First-principles data

Formula; Symmetry; Case; Method; Remark; Isotropic part of the ¹³⁹La hyperfine tensor [MHz]; b(¹³⁹La) (A∥ = a_iso + 2b) [MHz]
hexagonal lanthana; P3̄m1; H–vacancy defect pair (Hᵢ–V_O), charge -3, spin 1, on the O site with 4 La at a mean 2.39 Å, about C3v symmetry, nucleus: La with 7 O at 2.36 to 2.87 Å and 1 H at 2.38 Å, 3.76 Å from the atom with the most spin; r2SCAN on HSE06 geometries; "hardly checked against measurements for such a metal; not fully relaxed; the orbital term is left out, and may be large; the isotropic part lacks core polarization"; -9.36; -0.30